crystal & symmetry & theory & mean density of states in a window of roughly ±0.4 eV centred on EF [states/eV per atom] & largest atomic spin magnetic moment [Bohr magnetons] \\
\hline
CoPtRh6 & P4/mmm, no. 123 & PBEsol & 1.424 & 1.686 \\